First-principles data

[rev-vdW-DF2//r²SCAN+rVV10] fluorinated m-HfO2(-111) with 18.3 F/nm², reaction Hf* + 4 F* + 3 Hacnac(g) → Hf vacancy + HfF(acnac)3(g) + 3 HF(g) (acnac = 4-iminopent-2-en-2-olate) at a top Hf atom (originally bonded to 6 F; already out on the surface, 6.3 Å from its lattice site), with surface reconstruction, 1.31 nm² surface cell (remark: r2SCAN+rVV10 missed its lab check on which materials etch; the surface has many rebuilt forms, and lower ones may exist; the surface is metastable, as it has a lower form): overall reaction energy per atom removed = 2.53 eV